Computed values

CH2C(N)CHO/Cu(111); rev-vdW-DF2; d_min(N–Cu), adsorbate N to surface Cu: 1.93 angstrom; d_min(O–Cu), adsorbate O to surface Cu: 2.11 angstrom; largest C-H bond length inside the adsorbate: 1.11 angstrom; max. C-C bond length (adsorbate): 1.48 angstrom; d(C–N) in the adsorbate: 1.37 angstrom; d(C–O) in the adsorbate: 1.24 angstrom